Calculations on Mn on Ga's site next to Sc on Ga's site in wurtzite GaN (P63mc) (charge +2, spin 1, about Cs symmetry, nucleus: Ga with 4 N at 1.92 to 2.08 Å, 3.19 Å from the atom with the most spin) with PBEsol on HSE06 geometries (remark: the isotropic part lacks core polarization) yield an isotropic ⁶⁹Ga hyperfine coupling a of 25.1 MHz and an axial ⁶⁹Ga hyperfine coupling b (A∥ = a + 2b) of 2.32 MHz. With DD-PBE0 on HSE06 geometries, we obtain for the Be-Mg pair (Be_{Ga}–Mg_{Ga}) in β-Ga2O3 (No. 12) (charge -1, spin 1/2, on the Ga site with 4 O at a mean 1.84 Å and the Ga site with 6 O at a mean 2.00 Å, about C1 symmetry, nucleus: Ga with 4 O at 1.83 to 1.86 Å, 3.53 Å from the atom with the most spin) (remark: the isotropic part lacks core polarization) an isotropic ⁶⁹Ga hyperfine coupling a of -11.2 MHz and an axial ⁶⁹Ga hyperfine coupling b (A∥ = a + 2b) of 0.40 MHz.